Simulation summary

1. gold indium tin selenide AuInSnSe3 (Cmcm): r2SCAN+rVV10 field gradient Vzz (Au) -35.9 ×10²¹ V/m², field gradient's asymmetry (Au) 0.10, quadrupole coupling size (Au) 475 MHz, highest NQR line (Au) 238 MHz